- HfTa₂WO₁₀ in P4mm, no. 99: GGA-PBEsol formation energy -2.69 eV per atom
- Cu₅In in P-62m, no. 189: optB88-vdW formation energy 0.04 eV per atom
- Hf₃NbCN₃ in Immm, no. 71: PET-MAD-S 1.6 (machine-learned potential) formation energy -1.60 eV per atom
- Ti₂NP in P6₃/mmc, no. 194: LDA formation energy -1.74 eV per atom
- Ga₄B₃Sb₇ in R3m, no. 160: MS1 (remark: doubtful: it includes the strain energy of another functional's geometry) formation energy 0.24 eV per atom
- Cu₃AgGe₂S₄Te₂ in P1, no. 1: GGA-PBEsol formation energy -0.23 eV per atom
- In2GaAuO6 in P-1: HSE formation energy -1.23 eV per atom
- InAl₅As₄P₂ in P3m1, no. 156: HSE (remark: doubtful: it includes the strain energy of another functional's geometry) formation energy -0.59 eV per atom
- Cs2NaNbSe4 in I-42m: SevenNet-0 (machine-learned potential) formation energy -1.09 eV per atom
- Ru₄CoNi₅ in P2/m, no. 10: rVV10 (remark: doubtful: it includes the strain energy of another functional's geometry) formation energy 0.17 eV per atom
- Sr2Y2AgAuSe6 in Amm2: HSE formation energy -1.68 eV per atom
- Li₂ScGaTe₄ in I-4, no. 82: HSE (remark: doubtful: it includes the strain energy of another functional's geometry) formation energy -0.96 eV per atom
- HfPdCuSi₂ in I-4m2, no. 119: LAK formation energy -0.49 eV per atom
- Nb₅Fe in P4/mmm, no. 123: MACE-MPA-0 (machine-learned potential) formation energy -0.01 eV per atom
- Ga3Al2As4Sb in R3m: r2SCAN+D3(BJ) (remark: doubtful: it includes the strain energy of another functional's geometry) formation energy -0.43 eV per atom
- SbAlB2P4 in Pm: GAM formation energy 0.38 eV per atom
- AlLaPt in P4/nmm, no. 129: r²SCAN formation energy -1.10 eV per atom
- Cd₄SSe₂Te in P-4m2, no. 115: PBEsol+D3(BJ)-ATM formation energy -0.48 eV per atom
- Rb₂SnMg₂Te₄ in C2/m, no. 12: r²SCAN formation energy -0.99 eV per atom
- TlNO3 in R3m: MACE-MPA-0 (machine-learned potential) (remark: doubtful: it relaxed to a cell whose proportions differ from the given one's by over 8%) formation energy -0.76 eV per atom; vs lab value: TlNO3 (Pnma): formation enthalpy -243.93 kJ/mol (298 K)
- CrPb₂ in I4/mmm, no. 139: LDA (remark: not the ground state) formation energy 0.50 eV per atom
- YIrAl in P-62m: vdW-DF-C09 formation energy -0.92 eV per atom
- Ca₂Ir₃Si in R-3m, no. 166: HSE formation energy -0.66 eV per atom
- NaRhS2 in R-3m: RPA@r2SCAN formation energy -0.97 eV per atom
- Ag₃SeF₂ in Immm, no. 71: r²SCAN formation energy -0.85 eV per atom
- In₂Ga₃AsP₄ in R3m, no. 160: PET-OMat-S+D3(BJ) (machine-learned potential) formation energy -0.26 eV per atom
- CaIrSn₃ in I4mm, no. 107: HSE (remark: doubtful: it includes the strain energy of another functional's geometry) formation energy -0.44 eV per atom
- K₄Ca₂Cd₂Bi₃Sb in Fmm2, no. 42: r²SCAN formation energy -0.72 eV per atom
- AgLiIn₂Se₄ in I-4, no. 82: SCAN (remark: doubtful: it includes the strain energy of another functional's geometry) formation energy -0.74 eV per atom
- ZrV₅N₆ in P-3m1, no. 164: PET-OMAD-S (machine-learned potential) formation energy -1.28 eV per atom
- Y2AuO2 in I4/mmm: HSE (remark: doubtful: it includes the strain energy of another functional's geometry) formation energy -2.74 eV per atom
- Al₂TaNbO₈ in Immm, no. 71: r2SCAN+D3(BJ)-ATM (remark: doubtful: it includes the strain energy of another functional's geometry) formation energy -3.11 eV per atom